{"compound": "rutile (titanium(IV) oxide)", "system": "iron substituting for titanium (Fe(Ti)), charge +1, spin 3/2, about C2v symmetry, nucleus: O with 1 Fe at 1.77 Å and 2 Ti at 2.11 Å, 1.77 Å from the atom with the most spin", "method": "DD-PBE0 on HSE06 geometries", "remark": "this charge is never the stable one; the ground state is unsure", "isotropic hyperfine interaction with the oxygen-17 nucleus [MHz]": -4.46, "b(¹⁷O) in A∥ = a + 2b [MHz]": 8.92, "¹⁷O nuclear quadrupole coupling e²Qq/h [MHz]": -7.43, "Voronoi atomic spin population ρ [electrons]": 0.115}
{"compound": "α-quartz SiO2", "space_group": "P3221", "system": "Ge on Si's site next to a vacancy of O, charge -1, spin 1/2, about C1 symmetry, nucleus: O with 2 Si at 1.60 to 1.65 Å, 3.67 Å from the atom with the most spin", "method": "HSE06", "remark": "a lower, rearranged state exists", "isotropic hyperfine interaction with the oxygen-17 nucleus [MHz]": -36.0, "b(¹⁷O) in A∥ = a + 2b [MHz]": -3.79, "¹⁷O nuclear quadrupole coupling e²Qq/h [MHz]": -5.24, "asymmetry of the EFG tensor": 0.27, "Voronoi atomic spin population ρ [electrons]": 0.024, "s-projected spin magnetization within the atom's PAW sphere [electrons]": 0.004}
{"compound": "monoclinic HfO2", "space_group": "P21/c", "system": "Ti on Hf's site next to a vacancy of O, charge -1, spin 1/2, on the O site with 3 Hf at a mean 2.08 Å, about C1 symmetry, nucleus: O with 2 Hf at 2.02 to 2.03 Å and 1 Ti at 2.06 Å, 2.06 Å from the atom with the most spin", "method": "DD-PBE0 on HSE06 geometries", "isotropic hyperfine interaction with the oxygen-17 nucleus [MHz]": 4.98, "b(¹⁷O) in A∥ = a + 2b [MHz]": -1.71, "¹⁷O nuclear quadrupole coupling e²Qq/h [MHz]": 0.74, "Voronoi atomic spin population ρ [electrons]": 0.007}
{"compound": "corundum (aluminium oxide)", "system": "phosphorus substituting for aluminum (P(Al)), charge -3, spin 1/2, about C1 symmetry, nucleus: O with 4 Al at 1.79 to 2.02 Å, 2.78 Å from the atom with the most spin", "method": "PBEsol on HSE06 geometries", "remark": "this charge is never the stable one", "isotropic hyperfine interaction with the oxygen-17 nucleus [MHz]": -25.9, "b(¹⁷O) in A∥ = a + 2b [MHz]": -4.92, "¹⁷O nuclear quadrupole coupling e²Qq/h [MHz]": 2.51, "Voronoi atomic spin population ρ [electrons]": 0.036}
{"compound": "tetragonal germanium oxide", "system": "fluorine substituting for oxygen next to a germanium-site vacancy (F(O)–V(Ge)), charge -2, spin 1/2, about Cs symmetry, nucleus: O with 2 Ge at 1.77 to 1.78 Å, 2.79 Å from the atom with the most spin, mean of 2 alike", "method": "HSE06", "isotropic hyperfine interaction with the oxygen-17 nucleus [MHz]": -6.78, "b(¹⁷O) in A∥ = a + 2b [MHz]": -3.19, "Voronoi atomic spin population ρ [electrons]": 0.017, "s-projected spin magnetization within the atom's PAW sphere [electrons]": 0.001, "spin-up minus spin-down p occupation in the atom's PAW sphere [electrons]": 0.015}
{"compound": "InGaZnO4 (indium gallium zinc oxide)", "space_group": "P2/m", "system": "antisite zinc on the gallium sublattice next to a hydrogen interstitial defect (Zn(Ga)–H(i)), Ga and Zn ordered in rows, charge +1, spin 1/2, about C1 symmetry, nucleus: O with 1 Ga at 1.94 Å and 2 Zn at 2.05 to 2.06 Å, with the most spin", "method": "PBEsol on HSE06 geometries", "isotropic hyperfine interaction with the oxygen-17 nucleus [MHz]": -17.2, "b(¹⁷O) in A∥ = a + 2b [MHz]": -52.0, "¹⁷O nuclear quadrupole coupling e²Qq/h [MHz]": -2.76, "Voronoi atomic spin population ρ [electrons]": 0.348}
{"compound": "monoclinic zirconium oxide", "system": "hydrogen interstitial defect next to a hydrogen interstitial defect (H(i)–H(i)), charge +1, spin 1/2, about C1 symmetry, nucleus: O with 4 Zr at 2.15 to 2.27 Å, 3.87 Å from the atom with the most spin", "method": "r2SCAN on HSE06 geometries", "remark": "this charge is never the stable one; in a test radical the isotropic part was over 25% off the all-electron value", "isotropic hyperfine interaction with the oxygen-17 nucleus [MHz]": -2.65, "b(¹⁷O) in A∥ = a + 2b [MHz]": -2.69}
{"compound": "MgO", "space_group": "Fm-3m", "system": "interstitial H next to interstitial H, charge +1, spin 1/2, about D2h symmetry, nucleus: O with 6 Mg at 2.09 to 2.11 Å, 2.75 Å from the atom with the most spin, mean of 2 alike", "method": "DD-PBE0 on HSE06 geometries", "remark": "this charge is never the stable one", "isotropic hyperfine interaction with the oxygen-17 nucleus [MHz]": -7.82, "b(¹⁷O) in A∥ = a + 2b [MHz]": -1.53, "¹⁷O nuclear quadrupole coupling e²Qq/h [MHz]": 0.39, "Voronoi atomic spin population ρ [electrons]": 0.009}
{"compound": "wurtzite ZnO", "space_group": "P63mc", "system": "Mg on Zn's site next to a vacancy of Zn, charge +1, spin 3/2, about Cs symmetry, nucleus: O with 3 Zn at 2.01 to 2.02 Å, 3.63 Å from the atom with the most spin", "method": "PBEsol on HSE06 geometries", "isotropic hyperfine interaction with the oxygen-17 nucleus [MHz]": -5.97, "b(¹⁷O) in A∥ = a + 2b [MHz]": -17.8, "¹⁷O nuclear quadrupole coupling e²Qq/h [MHz]": -2.59, "Voronoi atomic spin population ρ [electrons]": 0.431}
{"compound": "sinoite (disilicon dinitride oxide)", "system": "nitrogen-site vacancy next to a silicon-site vacancy (V(N)–V(Si)), charge 0, spin 1/2, about C1 symmetry, nucleus: O with 2 Si at 1.66 Å, 3.0 Å from the atom with the most spin", "method": "r2SCAN on HSE06 geometries", "remark": "in a test radical the isotropic part was over 25% off the all-electron value", "isotropic hyperfine interaction with the oxygen-17 nucleus [MHz]": -8.97, "b(¹⁷O) in A∥ = a + 2b [MHz]": -2.14}
{"compound": "bixbyite indium sesquioxide", "space_group": "Ia-3", "system": "interstitial oxygen next to interstitial oxygen (O(i)–O(i)), charge +1, spin 1/2, about C1 symmetry, nucleus: O with 1 O at 1.33 Å and 2 In at 2.20 to 2.31 Å, part of the defect and with the most spin", "method": "HSE06", "isotropic hyperfine interaction with the oxygen-17 nucleus [MHz]": -50.0, "b(¹⁷O) in A∥ = a + 2b [MHz]": -100, "¹⁷O nuclear quadrupole coupling e²Qq/h [MHz]": 14.5, "asymmetry of the EFG tensor": 0.84, "Voronoi atomic spin population ρ [electrons]": 0.570, "s-projected spin magnetization within the atom's PAW sphere [electrons]": 0.010}
{"compound": "HfZrO4", "space_group": "Pc", "system": "La on Zr's site, polar orthorhombic phase, Hf and Zr in alternate (001) planes, charge 0, spin 1/2, about C1 symmetry, nucleus: O with 2 Zr at 2.03 to 2.18 Å and 1 Hf at 2.13 Å, 4.56 Å from the atom with the most spin", "method": "DD-PBE0 on HSE06 geometries", "remark": "a lower, rearranged state exists", "isotropic hyperfine interaction with the oxygen-17 nucleus [MHz]": -2.29, "b(¹⁷O) in A∥ = a + 2b [MHz]": -3.06, "¹⁷O nuclear quadrupole coupling e²Qq/h [MHz]": 1.38, "Voronoi atomic spin population ρ [electrons]": 0.017}
{"compound": "rutile tin(IV) oxide", "system": "nitrogen substituting for oxygen (N(O)), charge 0, spin 1/2, about C2v symmetry, nucleus: O with 3 Sn at 2.05 to 2.08 Å, 3.21 Å from the atom with the most spin, mean of 2 alike", "method": "HSE06", "isotropic hyperfine interaction with the oxygen-17 nucleus [MHz]": 2.28, "b(¹⁷O) in A∥ = a + 2b [MHz]": 0.26, "¹⁷O nuclear quadrupole coupling e²Qq/h [MHz]": 6.46, "asymmetry of the EFG tensor": 0.21, "Voronoi atomic spin population ρ [electrons]": -0.003, "spin-up minus spin-down p occupation in the atom's PAW sphere [electrons]": -0.002}